Calculated properties

formula; case; theory; remark; result
gas-phase dissociative ionization e⁻ + ZrCl2(NEt2) → ZrCl2 + NEt2⁺ (rearranged) + 2 e⁻; -; PBE0-D3(BJ)//ωB97X-D3(BJ); not checked against measurements; reaction threshold energy from thermochemistry at 0 K 9.17 eV
otherwise clean AlN(11-20); "reaction NH2* → NH* + H* (decomposition of an adsorbed fragment; the group's H moves to a surface N atom that is three or more bonds from its site, and its N atom bonds to a surface Al atom that is two bonds from its site) at two bonded surface atoms (Al-NH2 and N-H), simulation cell of area 1.07 nm²"; r2SCAN+rVV10; -; "change in the supercell dipole moment along the outward surface normal from the pre-reaction surface to the TS 0.08 e Å; change in the cell's outward dipole (with the products adsorbed, from the surface before the step) -0.03 e Å"